First-principles data

* orthorhombic BaSi2 (Pnma), Ag substituting for Si (site 2 of 3), 1 in 16: HSE06 theoretical maximum gap around the Fermi energy 0.205 eV, theoretical ε(lowest unoccupied) − ε(highest occupied) 0.000 eV, total magnetic moment per cell 1 μ_B, largest single-site spin moment (m_max) 0.099 μ_B [experiment: undoped BaSi2 (orthorhombic BaSi2 type, Pnma): band gap = 1.3 eV (300 K, indirect)]
* In₃Ga₃PSb₅ (Cm): r²SCANh (remark: doubtful: differences from other cells or methods may come from unequal k-meshes, smearings or other settings) theoretical maximum gap around the Fermi energy 0.696 eV, theoretical ε(lowest unoccupied) − ε(highest occupied) 0.696 eV